Computed values

DFT-r2SCAN predicts that CaAl2SiN4 in P21 has a rigidity modulus of 90 GPa and a modulus of elasticity of 230 GPa.

r2SCAN+U predicts that Cu3Ge2Nb2O12 in C2/m has a rigidity modulus of 122 GPa and a modulus of elasticity of 310 GPa.

DFT-r2SCAN predicts that PaPd5Hg2 in P4/mmm has a rigidity modulus of 23 GPa and a modulus of elasticity of 65 GPa.

DFT-r2SCAN predicts that Sr20Ge11 in Amm2 has a rigidity modulus of 22 GPa and a modulus of elasticity of 53 GPa.

DFT-r2SCAN predicts that Na3GaSiO5 in Pna21 has a rigidity modulus of 33 GPa and a modulus of elasticity of 84 GPa.

r2SCAN+rVV10 gives CsLa2PS2 in P63/mmc a rigidity modulus of 27 GPa and a modulus of elasticity of 69 GPa.

DFT-PBEsol gives Li24NiZn7P4 in P3m1 a rigidity modulus of 29 GPa and a modulus of elasticity of 70 GPa.

r2SCAN+rVV10 predicts that CsIn2GaSb2Te2 in I-4m2 has a rigidity modulus of 18 GPa and a modulus of elasticity of 45 GPa.

DFT-r2SCAN predicts that Ba2MgB6O12 in R-3 has a rigidity modulus of 35 GPa and a modulus of elasticity of 89 GPa.

DFT-r2SCAN gives Pd7Se4 in P21212 a rigidity modulus of 29 GPa and a modulus of elasticity of 81 GPa.

r2SCAN+rVV10 gives AgZnInSe3 in Cm a rigidity modulus of 17 GPa and a modulus of elasticity of 46 GPa.

DFT-r2SCAN gives Ca3Si2O7 in P21/c a rigidity modulus of 48 GPa and a modulus of elasticity of 123 GPa.